SnHgTl2Se4 [I-42m, no. 121] (temperature: 300, carriers: holes, doping: 19) was studied in DFT (r2SCAN), where its electronic permittivity, as AMSET was given it equals 9.3.